Computed values

With HSE06, we obtain for a (100)-oriented BaMg2AgGa surface (I4mm, No. 107) (d_slab = 9.3 Å) a WF of 3.12 eV.
With r²SCAN+D4, we obtain for a neutral vacant Zn site (VZn) (next to 2 Zn) in Sr3Zn3Al (P-1, No. 2) (vs. pure elements, 28 atoms/cell) a ΔE_f of 0.69 eV.
With MVS, we obtain for a (110)-oriented MgAgBi surface (F-43m, No. 216) (d_slab = 21.1 Å) a D(E) averaged from about 0.2 eV below to about 0.2 eV above E_F of 0.130 states/eV per atom.
Calculations on a neutral P-on-As antisite (PAs) (next to 2 Al and 2 In) in In5AlP4As2 (Pm, No. 6) (24-atom simulation cell) with HSE06 yield a calculated widest DOS gap near the Fermi level E_F of 1.329 eV and a calculated energy gap between occupied and unoccupied states of 1.329 eV.
Calculations on a S-for-O substitution (SO) (next to 4 Eu) in Eu2Hf2O7 (Fd-3m, No. 227) (site fraction 1/28) with HSE06 yield a total magnetic moment per cell of 48 μB and a largest single-site spin moment (m_max) of 5.968 μB.
With r2SCAN, we obtain for neutral Li at an interstitial site (Li_i) in CsClF6 (R-3, No. 148) (vs. pure elements, 24 atoms/cell) a ΔE_f of -4.11 eV.
Calculations on a (100)-oriented Rb2VCl3F surface (Immm, No. 71) (d_slab = 8.4 Å) with MACE-MPA-0 (machine-learned potential) (remark: not the ground state) yield a surface energy σ of 0.22 J m-2.
With r2SCAN, we obtain for a Hf-for-Nb substitution (HfNb) in CrTi2NbN4 (P2/m, No. 10) (site fraction 1/4) (remark: doubtful) a substitutional energy of -1.62 eV.
With HSE06, we obtain for a neutral Cu-on-Sn antisite (CuSn) (next to 12 Cu, 1 Sc and 3 Sn) in ScCu8Sn3 (P3m1, No. 156) (36-atom simulation cell) a D(E) averaged from about 0.4 eV below to about 0.4 eV above E_F of 0.260 states/eV per atom.
Calculations on the (101) surface of CaGe3 (I4/mmm) (12.6 Å film) with r²SCAN+rVV10 yield a D(E) averaged from about 0.2 eV below to about 0.2 eV above E_F of 0.393 states/eV per atom.
Calculations on the (100) surface of MgY4In3 (I4/mmm) (10.5 Å film) with r2SCAN yield a D(E) averaged from about 0.2 eV below to about 0.2 eV above E_F of 0.743 states/eV per atom.
With PBEsol, we obtain for a (10-11)-oriented IrRh2In4 surface (R-3m, No. 166) (d_slab = 3.8 Å) a D(E) averaged from about 0.2 eV below to about 0.2 eV above E_F of 0.707 states/eV per atom.
Calculations on a neutral vacant As site (VAs) in CsZn4P2As (P4/mmm, No. 123) (vs. pure elements, 32 atoms/cell) with r2SCAN (remark: doubtful) yield a ΔE_f of 2.11 eV.
Calculations on a (001) film of Ba3Ag2Sn2 (about 8 Å thick (on the ordered crystal's own axes), with In for the outermost Sn) with HSE06 yield a D(E) averaged from about 0.2 eV below to about 0.2 eV above E_F of 0.876 states/eV per atom.
With LDA, we obtain for Ca4Pt8Al5GaSi2 (Cmm2, No. 35) (far configuration) a D(E) averaged from about 0.4 eV below to about 0.4 eV above E_F of 0.477 states/eV per atom.
With HSE06, we obtain for the (100) surface of ScPtAg (P4/nmm) (8.7 Å film) a calculated E_gap of 0.00 eV.
Calculations on an atomically thin sheet of H3OBr (R3m, No. 160) (N = 3 layers) with LDA (remark: doubtful) yield an ionization potential (IP) of 7.74 eV.
Calculations on Cu substituting for Ag in Ca2AgGa3Ge4 (P-4m2) (16.7% Cu) with LDA (remark: doubtful: the cells may differ in a second way, such as a distortion that only some of them made, so their differences needn't come from the stated change) yield a D(E) averaged from about 0.4 eV below to about 0.4 eV above E_F of 0.281 states/eV per atom.
Calculations on Co3Cu4Ni (Pm, No. 6) with HSE06 yield a net spin moment of 0.83 μB/atom.
With r2SCAN, we obtain for LaSc3Lu4S12 (Pm) a V/N of 22.2 Å³ per atom.
With PBEsol, we obtain for neutral H at an interstitial site (H_i) in Ba3Mg2Al7 (C2/m, No. 12) (36-atom simulation cell) a D(E) averaged from about 0.4 eV below to about 0.4 eV above E_F of 0.436 states/eV per atom.
With PET-OMat-S (machine-learned potential), we obtain for Ru3CuNiAl5 (Pm, No. 6) a V/N of 13.2 Å³ per atom.
With r²SCAN+rVV10, we obtain for V2Fe (P-3m1, No. 164) a D(E) averaged from about 0.2 eV below to about 0.2 eV above E_F of 0.444 states/eV per atom.
Calculations on a neutral vacant N site (VN) (site 3 of 4) in Sc6AlN7 (C2/m, No. 12) (vs. pure elements, 42 atoms/cell) with r²SCAN+D3(BJ)-ATM yield a ΔE_f of 4.24 eV.